Computed values

Within r2SCAN, Y4BSe3 (space group Cmmm) is found to have a formation energy from the elements of -1.7 eV per atom. Zr3BiN (space group Cmcm) was studied in r2SCAN, where its formation energy from the elements equals -1.0 eV per atom. Within r2SCAN+rVV10, C3H8N4O2S (space group P21/c) is found to have a formation energy from the elements of -0.4 eV per atom. CSi2Sr2Tc2 (space group C2/m) was studied in r2SCAN, where its formation energy from the elements equals -0.4 eV per atom. Within r2SCAN, CuHfSi4Zr (space group Cmcm) is found to have a formation energy from the elements of -0.6 eV per atom. Within r2SCAN, Al2AuCu2 (space group C2/m) is found to have a formation energy from the elements of -0.2 eV per atom. Within r2SCAN, ThRu4B4 (space group I41/acd) is found to have a formation energy from the elements of -0.6 eV per atom. Within r2SCAN+rVV10, Sr2ZnSnSe5 (space group Cmc21) is found to have a formation energy from the elements of -1.4 eV per atom. UPu5P6 (space group C2/m) was studied in r2SCAN, where its formation energy from the elements equals -1.5 eV per atom. Within r2SCAN, C2Ta2Ti (space group C2/c) is found to have a formation energy from the elements of -0.7 eV per atom. Within r2SCAN+rVV10, F3OTa (space group P42/mnm) is found to have a formation energy from the elements of -3.4 eV per atom. Within r2SCAN, U2RuPt3Si4 (space group P-4m2) is found to have a formation energy from the elements of -1.0 eV per atom. K4CdBi2 (space group C2221) was studied in r2SCAN+rVV10, where its formation energy from the elements equals -0.5 eV per atom. La2In (space group Cmcm) was studied in r2SCAN, where its formation energy from the elements equals -0.4 eV per atom. Cs2GaH6K (space group Fm-3m) was studied in r2SCAN, where its formation energy from the elements equals -0.2 eV per atom. Co2Cs3F9Pb (space group P-3m1) was studied in r2SCAN+U, where its formation energy from the elements equals -2.7 eV per atom. PdZn2Zr2 (space group C2/m) was studied in r2SCAN, where its formation energy from the elements equals -0.4 eV per atom. Within r2SCAN, Ga3La2Rh (space group Fmmm) is found to have a formation energy from the elements of -0.8 eV per atom. Within r2SCAN+rVV10, C10H16CuIN4S2 (space group C2/c) is found to have a formation energy from the elements of -0.1 eV per atom. Within r2SCAN, BiPd9Sb2 (space group P4/mmm) is found to have a formation energy from the elements of -0.3 eV per atom. C14H12Cl2CuN4S2 (space group P21) was studied in r2SCAN+rVV10, where its formation energy from the elements equals -0.1 eV per atom. La5PdTe4 (space group I4/mmm) was studied in r2SCAN+rVV10, where its formation energy from the elements equals -1.6 eV per atom. RbAg(SO4)2 (space group P-1) was studied in r2SCAN, where its formation energy from the elements equals -1.3 eV per atom. Within r2SCAN, IrNiRh4 (space group C2/c) is found to have a formation energy from the elements of 0.0 eV per atom. Within r2SCAN, La2MnRhSi4 (space group Amm2) is found to have a formation energy from the elements of -0.8 eV per atom. Sn3PSe2 (space group I4/mmm) was studied in r2SCAN+rVV10, where its formation energy from the elements equals -0.3 eV per atom. Within r2SCAN+rVV10, CuNaTe2Tl2 (space group Ibam) is found to have a formation energy from the elements of -0.4 eV per atom. CaCl6Cs2Hg (space group Fm-3m) was studied in r2SCAN+rVV10, where its formation energy from the elements equals -2.1 eV per atom. CeCsF6Tl (space group P312) was studied in r2SCAN, where its formation energy from the elements equals -3.3 eV per atom. Al6Ba2GaPd (space group R-3m) was studied in r2SCAN, where its formation energy from the elements equals -0.4 eV per atom. In2Pd3Sr (space group P6/mmm) was studied in r2SCAN, where its formation energy from the elements equals -0.7 eV per atom. Within r2SCAN+rVV10, C11H16N4O (space group P-1) is found to have a formation energy from the elements of -0.1 eV per atom.